Computed values

Cu2Ag2Co3 (Cm) was studied in DFT (PBEsol), where its net moment equals 0.67 μB/atom.
ZrBa2S2Te2 (I4/mmm) (-1.5% [001] uniaxial strain) was studied in HSE06 hybrid DFT, where its mean transverse strain equals 0.199 %.
Lu5Sb3S (P6_3/mcm) was studied in PET-OMAD-S (machine-learned potential), where its bulk modulus equals 70 GPa.
Co7Al (Fm-3m) (+1.5% biaxial strain in the (001) plane) was studied in AM05, where its net moment equals 1.13 μB/atom.
Within HSE06 hybrid DFT, Au2Mg2Ba (I4/mmm) is found to have a density of states within about 0.2 eV of the Fermi level of 0.374 states/eV per atom.
Within DFT-LDA, C8H14O6Te2 (P-1) is found to have a calculated smallest direct gap of 3.595 eV.
Pt3V2 (Immm) ((100) in-plane biaxial strain of +3%, no out-of-plane cell relaxation) was studied in r2SCAN meta-GGA, where its mean distance to the nearest neighbour equals 2.703 Å, its shortest distance from Pt to its first shell of neighbours equals 2.701 Å and its longest distance from Pt to its first shell of neighbours equals 2.872 Å.
Fe2Mo3 (P4/mmm) was studied in SevenNet-l3i5 (machine-learned potential), where its shear modulus (Hill average) equals 47.12 GPa, its Young's modulus (Hill average) equals 131.3 GPa, its elastic constant C11 equals 235.8 GPa, its elastic constant C12 equals 182.0 GPa, its elastic constant C13 equals 190.6 GPa and its elastic constant C33 equals 244.2 GPa.
Within r2SCAN+D3(BJ), germyl chloride (Cmc2_1) (under an applied pressure of 4 GPa) is found to have a volume of 12.6 Å³/atom.
Within PET-MAD-S 1.6+D3(BJ) (machine-learned potential), Zn3Hg3Se4Te2 (Cm) ((100) plane strained biaxially by +1.6%) is found to have an energy relative to the unstrained cell of 2.812 meV/atom and a mean in-plane stress, positive in tension of 1.040 GPa.
Within WC, ordered Sr0.8Ba0.2S (I4/mmm) is found to have an elastic Debye temperature of 318.3 K.
HgAuCsSe2 (Cmme) (in the CsAuHgS2 lattice) was studied in DFT (PBEsol), where its bulk modulus equals 30 GPa.